Simulation summary

crystal & symmetry & method & net magnetization [μB/atom] \\
\hline
Tl$_{2}$SnF$_{6}$ & Fm-3m & DFT (r2SCAN) & 0.00 \\